1. monoclinic HfO2, Ta-for-Hf substitution paired with a Sc-for-Hf substitution (Ta_Hf–Sc_Hf), charge +1, spin 1/2, about C1 symmetry, nucleus: Hf with 7 O at 2.04 to 2.24 Å, 2.24 Å from the atom with the most spin: PBEsol on HSE06 geometries (remark: the isotropic part lacks core polarization) ¹⁷⁷Hf Fermi contact hyperfine interaction -10.7 MHz, dipolar ¹⁷⁷Hf hyperfine coupling constant T (A∥ = a_iso + 2T) -0.35 MHz